Computed values

LaN2 (I4/mmm), La_i^0 center, 24-atom supercell / r2SCAN / density of states within about 0.4 eV of the Fermi level 0.452 states/eV per atom